Computed values

When orthorhombic Mo3C2 [Pnnm] is calculated with linear response in r2SCAN, the electron-phonon coupling parameter λel-ph is 0.86.
When trigonal SrIn2AsP [P-3m1] is calculated with G0W0@r2SCAN, with spin-orbit coupling where it matters, averaged at 300 K, over all directions, the G₀W₀ mean hole effective mass mh* is 0.17 mₑ.
When orthorhombic La5Rh3 [Pnma] is calculated with r2SCAN, from the Fermi surface, the average plasma frequency is 1.73 eV.
When rhombohedral MgPtO3 [R3c] is calculated with r²SCAN, the ρ_calc is 8.46 g/cc, the decomposition energy ΔEd (compound minus competing phases) is 21 meV/atom and the cohesive energy Ec is 4.76 eV atom⁻¹.
We ran the Boltzmann equation for a metal (r2SCAN, scaled by Ziman's formula, with PBEsol's spin-orbit correction) on InTe [Fm-3m] (spin-orbit: if heavy) and found that its ρph(77 K) from Ziman's resistivity formula is 5.45 μΩ cm.
We ran r2SCAN, for the best-conducting or the mean polarisation on trigonal Al2WN3 [P3m1] and found that its photon energy at which the imaginary part of the interband dielectric function reaches 1 (highest-conductivity polarization or polarization average) is 0.44 eV.
When triclinic Mg2Ga2(CN2)5 [P-1] is calculated with r2SCANh, of the electrons alone, at long wavelengths, the refractive index (RI) is 1.856 and the Δn is 0.404.
When triclinic SrWSiN4 [P1] is calculated with r²SCAN, the ρ_calc is 5.54 g/cc, the decomposition energy ΔEd (compound minus competing phases) is -19 meV/atom and the cohesive energy Ec is 5.89 eV atom⁻¹.
When tetragonal B4As3P [I-42m] is calculated with r²SCAN, the ρ_calc is 4.72 g/cc, the decomposition energy ΔEd (compound minus competing phases) is 28 meV/atom and the cohesive energy Ec is 4.79 eV atom⁻¹.
We ran r2SCAN+rVV10 on tetragonal silver zinc tin sulfide (Ag2ZnSnS4) [I-4] and found that its bulk modulus is 65 GPa.
We ran GGA-PBEsol on WRe3C2 [P63/mmc] and found that its atomic volume is 11.6 Å³/atom.
When tetragonal ZnIn2SnN4 [I-4] is calculated with r2SCAN+rVV10, the formation energy per atom is -0.14 eV atom⁻¹.
When the (103) facet of tetragonal SrIr2Sb2 [P4/nmm] is calculated with r²SCAN, the surface formation energy is 0.80 J m⁻².
When the (021) facet of orthorhombic TaV2P [Cmcm] is calculated with r²SCAN, the WF is 4.41 eV.
We ran Boltzmann equation in PET-MAD, on a structure that the potential relaxed and DFT didn't on monoclinic Zn3P2O8 [P21/c] (temperature: 300) and found that its mean lattice thermal conductivity κL at 300 K (BTE, machine learning potential) is 2.20 W/mK, its largest principal value of the lattice thermal conductivity tensor at 300 K (machine learning interatomic potential, phonon BTE) is 2.47 W/mK, its Boltzmann-transport lattice thermal conductivity κl along the poorest-conducting direction at 300 K from a machine-learned force field is 1.93 W/mK, its max/min LTC anisotropy at 300 K (MLIP-BTE) is 1.28, its mean phonon thermal conductivity κph at 300 K for isotopically pure material (Boltzmann transport, machine-learned force field) is 2.21 W/mK and its average fractional linewidth Γ/ω at T = 300 K from the phonon BTE with an ML potential is 3.97 %.
We ran phonons at Γ and the response to a field (r2SCAN) on rhombohedral TlScSe2 [R-3m] (temperature: 900, bands: hse06, carriers: electrons, doping: 19) and found that its static permittivity entered in the AMSET transport calculation is 27.6 and its effective polar-mode energy Epo is 21 meV.
We ran r²SCAN on the (116) facet of tetragonal PtCu3Be4 [I4/mmm] and found that its WF is 4.79 eV.
When trigonal Li2Sr5Ca10Si4S18 [P3m1] is calculated with r2SCAN+rVV10, the formation energy per atom is -2.06 eV atom⁻¹.
We ran r²SCAN on Sn23O44 [P2/m] and found that its net spin moment is 0.00 Bohr magnetons per atom.
We ran r2SCAN+rVV10 on Na2AuAs [Cmcm] and found that its elastic shear modulus is 19 GPa and its elastic modulus (E) is 49 GPa.
We ran r²SCAN on cubic tin tungstate (SnWO4) [P213] and found that its ρ_calc is 6.11 g/cc, its decomposition energy ΔEd (compound minus competing phases) is 28 meV/atom and its cohesive energy Ec is 5.76 eV atom⁻¹.
When tetragonal Li3MgCu2Si2 [P-4m2] is calculated with r2SCAN, for the best-conducting or the mean polarisation, the lowest plasmon energy (best-conducting or mean polarization) is 1.60 eV.
When tetragonal yttrium oxytelluride (Y2O2Te) [I4/mmm] (temperature: 300) is calculated with Boltzmann equation in PET-MAD, on a structure that the potential relaxed and DFT didn't, the mean lattice thermal conductivity κL at 300 K (BTE, machine learning potential) is 10.92 W/mK, the largest principal value of the lattice thermal conductivity tensor at 300 K (machine learning interatomic potential, phonon BTE) is 13.84 W/mK, the Boltzmann-transport lattice thermal conductivity κl along the poorest-conducting direction at 300 K from a machine-learned force field is 5.06 W/mK, the max/min LTC anisotropy at 300 K (MLIP-BTE) is 2.74, the mean phonon thermal conductivity κph at 300 K for isotopically pure material (Boltzmann transport, machine-learned force field) is 11.11 W/mK and the average fractional linewidth Γ/ω at T = 300 K from the phonon BTE with an ML potential is 1.37 %.
We ran r²SCAN on iodargyrite (silver iodide) and found that its maximum electromechanical coupling coefficient k_t² is 2.4 %, its maximum longitudinal piezoelectric coefficient d33 is 16.5 pC/N, its maximum longitudinal piezoelectric stress coefficient is 0.24 C/m², its maximum e31,f is 0.29 C/m², its maximum longitudinal piezoelectric voltage coefficient is 256.1 mV m/N and its (e31,f²/ε)_max is 1.4 GPa.
When ScIrTe [Pnma] is calculated with r2SCAN+rVV10, the elastic shear modulus is 38 GPa and the elastic modulus (E) is 104 GPa.
We ran r²SCAN on orthorhombic V2Fe4GeSi [Pmmm] and found that its elastic shear modulus is 94 GPa and its elastic modulus (E) is 238 GPa.
When the (11-20) facet of hexagonal K3Mo2O7Br [P63/mmc] is calculated with r2SCAN+rVV10 (remark: perhaps lowered by a distortion), the surface formation energy is 0.19 J m⁻².
We ran r²SCAN on the (111) facet of cubic Dy2IrAg [Fm-3m] and found that its surface formation energy is 1.19 J m⁻².
When Li2IrAs [F-43m] is calculated with r²SCAN, the net spin moment is 0.00 Bohr magnetons per atom.
We ran r2SCAN+rVV10 on cubic KRaHgAs [F-43m] and found that its ρ_calc is 6.80 g/cc and its cohesive energy Ec is 2.32 eV atom⁻¹.
When the (11-23) facet of hexagonal Ta5N6 [P63/mcm] is calculated with r²SCAN, the surface formation energy is 2.22 J m⁻².
We ran HSE on tetragonal magnesium silver antimonide (MgAgSb) [I-4c2] (temperature: 300) and found that its 4ph share of the total scattering rate of heat-carrying phonons at 300 K (HSE06 phonon BTE) is 26.2 % and its κ-weighted median phonon MFP (HSE06, BTE, 300 K) is 6.5 nm.